Simulation summary

V_O + H near the interface of a-HfO2 on a-Al2O3, 0.1 Å into the amorphous Al2O3 from interface 1
functional: HSE
remark: one site in one model; a lower structure may be missing; the passivant doesn't stay bonded at the defect; its depth differs with its charge; not checked against measurements
E_b(H) referenced to H interstitial 4.6 Å inside a-Al2O3, bound > 0, E_F = E_V of a-HfO2: 0.47 eV